Q: What does DFT (PBEsol) give for a neutral O interstitial in Hf4GaSnN2 (P-6m2) (32-atom cell, from the pure elements)?
A: The formation enthalpy is -2.99 eV.

Q: What does HSE06 hybrid DFT give for tetragonal niobium silicide (Nb3Si2) (P4/mbm)?
A: The density of states N(E) averaged over approximately E_F ± 0.4 eV is 0.436 states/eV per atom.

Q: What does r2SCAN meta-GGA give for monoclinic ordered CuZn0.5Hg1.5BSe4 (C2)?
A: The formation energy from the elements is -0.27 eV per atom.

Q: What does MS-PBEl give for the Vac_Ca⁰ defect in monoclinic calcium vanadium oxide (Ca2VO3) (C2/m) (supercell size: 48 atoms)?
A: The total spin moment per cell is 0.089 μB and the maximum local spin moment is 2.459 μB.

Q: What does r2SCAN meta-GGA give for the Pt_Cu defect in auricupride (AuCu3) (1 out of 24)?
A: The ΔE_sub is -0.31 eV.

Task: estimate the DFT (PBEsol) result for tetragonal Sc-Rh-Pt-In compound ScRhPtIn (I-4m2).
Answer: lowest ω_opt(Γ) (< 0 if imaginary) 115.9 1/cm

Q: What does DFT-LDA give for the (001) surface of LaPb (I41/amd) (5.5 Å film)?
A: The density of states N(E) averaged over approximately E_F ± 0.2 eV is 1.258 states/eV per atom.

Task: estimate the OFR2 result for hexagonal La-Co compound LaCo2 (P6/mmm).
Answer: density of states N(E) averaged over approximately E_F ± 0.2 eV 0.855 states/eV per atom, Fermi-surface average of v_F 2.319 10⁵ m/s, spin polarization P close to the Fermi level -35.30 % and maximum local spin moment 0.833 μB